Computed values

When Ce3Rh3Si2 (space group Pnma) is calculated with r2SCAN, the Ce-5d N(EF) per eV per Ce atom is 0.60, the Ce-4f N(EF) per eV per Ce atom is 1.58, the Rh-4d N(EF) per eV per Rh atom is 0.30 and the Si-3p N(EF) per eV per Si atom is 0.29.
We ran r2SCAN on La1 Ru1 Sc1 (space group P4/nmm, #129) and found that its La-5d N(EF) per eV per La atom is 0.88, its La-4f N(EF) per eV per La atom is 0.030, its Sc-3d N(EF) per eV per Sc atom is 0.58 and its Ru-4d N(EF) per eV per Ru atom is 0.23.
We ran r2SCAN on Ag1 Pt6 Ta1 (space group P4/mmm, #123) and found that its Ta-5d N(EF) per eV per Ta atom is 0.33, its Pt-5d N(EF) per eV per Pt atom is 0.79 and its Ag-4d N(EF) per eV per Ag atom is 0.18.
We ran r2SCAN on Pt1 Se2 Ti6 (space group P-62m, #189) and found that its Ti-3d N(EF) per eV per Ti atom is 0.61, its Pt-5d N(EF) per eV per Pt atom is 0.16 and its Se-4p N(EF) per eV per Se atom is 0.040.
We ran r2SCAN on Ti5Si2Bi (space group I4/mcm) and found that its Ti-3d N(EF) per eV per Ti atom is 1.20, its Si-3p N(EF) per eV per Si atom is 0.079, its Bi-6s N(EF) per eV per Bi atom is 0.009 and its Bi-6p N(EF) per eV per Bi atom is 0.052.
When Remeika phase Ca3Ir4Sn13 is calculated with r2SCAN, the Ca-3d N(EF) per eV per Ca atom is 0.28, the Ir-5d N(EF) per eV per Ir atom is 0.33, the Sn-5s N(EF) per eV per Sn atom is 0.076 and the Sn-5p N(EF) per eV per Sn atom is 0.46.
We ran r2SCAN on Ir2 La3 Zn3 (space group Cmcm, #63) and found that its La-5d N(EF) per eV per La atom is 0.98, its La-4f N(EF) per eV per La atom is 0.11, its Ir-5d N(EF) per eV per Ir atom is 0.35 and its Zn-3d N(EF) per eV per Zn atom is 0.012.
When Cu1 In1 Sc2 (space group P4/mmm, #123) is calculated with r2SCAN, the Sc-3d N(EF) per eV per Sc atom is 0.91, the Cu-3d N(EF) per eV per Cu atom is 0.13, the In-5s N(EF) per eV per In atom is 0.019 and the In-5p N(EF) per eV per In atom is 0.26.